[DFT-r2SCAN] cubic WAl (space group Pm3̄m): mean atomic volume = 15 Å³ per atom
[DFT-r2SCAN] cubic Ba₂Ir₃O₉ (space group I23): mean atomic volume = 15 Å³ per atom
[DFT-PBEsol] orthorhombic La₂ZrO₅ (space group Pnma): mean atomic volume = 15 Å³ per atom
[DFT-r2SCAN] tetragonal CuBe₂GaS₄ (space group I4̄): mean atomic volume = 16 Å³ per atom